Calculated properties

NbVW₂ (space group F-43m); PET-OMAD-S (machine-learned potential); frequency of the lowest Γ-point optical mode (negative values denote imaginary frequencies) 169.5 cm⁻¹
Sn₉C (space group R3m); PBEsol; frequency of the lowest Γ-point optical mode (negative values denote imaginary frequencies) 24.57 cm⁻¹
ditantalum pentoxide (Ta₂O₅) (space group Cmmm), at 9 GPa; SevenNet-0 (machine-learned potential); frequency of the lowest Γ-point optical mode (negative values denote imaginary frequencies) 24.32 cm⁻¹
MnCo₅Pd₂ (space group I4/mmm); MACE-MPA-0 (machine-learned potential); frequency of the lowest Γ-point optical mode (negative values denote imaginary frequencies) -29.69 cm⁻¹
MgLa₂SnO₆ (space group R-3), +1.6% uniaxial strain along [0001]; HSE06; frequency of the lowest Γ-point optical mode (negative values denote imaginary frequencies) -53.07 cm⁻¹
Ba₂Cd₂P₂O (space group I4/mmm), on the lattice of Ba2Sr2P2O; MACE-MPA-0 (machine-learned potential); frequency of the lowest Γ-point optical mode (negative values denote imaginary frequencies) -83.74 cm⁻¹
Ba₆S₅Te (space group C2/m), +4.5% shear strain between [001] and [010]; r2SCAN; frequency of the lowest Γ-point optical mode (negative values denote imaginary frequencies) 60.09 cm⁻¹; mean electronic dielectric constant ε∞ 4.581; directionally averaged long-wavelength refractive index 2.140
TiRh5 (space group Cmmm), at 5 GPa; PBEsol; frequency of the lowest Γ-point optical mode (negative values denote imaginary frequencies) 149.9 cm⁻¹